Computed values

Formula, Space group, Theory, Shear modulus [GPa], Young's modulus [GPa], experiment
Ga2InCa2GeSi2O12F, P2_1/m, DFT-r2SCAN, 54, 140, -
YLa6S8, Fm-3m, r²SCAN+rVV10, 41, 104, -
TiSr3GeO7, I4mm, DFT-r2SCAN, 93, 232, -
SnSr3Se2S2, Cm, r²SCAN+rVV10, 25, 64, -
Li2Ba3ZrP4O16, P-3, DFT-r2SCAN, 32, 80, -
CuLiO, I4/mmm, DFT-r2SCAN, 36, 93, -
IrZnGa, Fdd2, DFT-r2SCAN, 71, 189, -
SbSe, P-3m1, r²SCAN+D4, 20, 49, -
CuHo2Ge3, P3m1, DFT-r2SCAN, 39, 102, -
cubic gadolinia, -, DFT-r2SCAN, 59, 155, "shear modulus = 55 GPa (cubic, 293 K), Young's modulus = 124 GPa (293 K)"
GaSbTe, R-3m, r²SCAN+rVV10, 15, 38, -
barium iodate, Cc, r²SCAN+rVV10, 19, 48, -
Zn2InPN4, Pmn21, DFT-r2SCAN, 89, 229, -
OsFeCa2O6, P2_1, r²SCAN+U, 77, 201, -
AlScMg12Li2O16, R-3m, r²SCAN+rVV10, 125, 299, -
GaNi2Ti3, Fd-3m, DFT-r2SCAN, 66, 174, -
W3MgO8, P-1, DFT-r2SCAN, 107, 277, -
TaBaO3, Pm-3m, r²SCAN+rVV10, 103, 264, -
Nb5C4N, P-6m2, DFT-r2SCAN, 202, 498, -
RuBiF6, R-3, DFT-r2SCAN, 15, 36, -
SnIn2ZnP4, I-4, r²SCAN+rVV10, 38, 98, -
Mn7Ba9O21, R-3c, DFT-r2SCAN, 53, 137, -
PdBi4Te3, R3m, r²SCAN+rVV10, 21, 54, -
Sr4BaO5, C2/m, DFT-r2SCAN, 53, 132, -